Computed values

| Compound | System | Theory | Remark | Harmonic vibrational frequency [cm^-1] |
|---|---|---|---|---|
| α-cristobalite SiO2(101) with 4.9 single silanols per nm² | band of the C-O stretch of O bonded to C and Hf (mixed with the Si-O stretch of O bonded to Hf and Si; the lower in wavenumber of 2 such; one mode per cell) at the reacting site after the step O-HfCl3* + iPrOH → O-HfCl2(OiPr)* + HCl (earlier: HfCl4 binds at O-H and loses Cl as HCl), 1.6 nm² cell | r2SCAN+rVV10 | such values missed their lab check in r2SCAN+rVV10; the product may have lower forms | 1029 |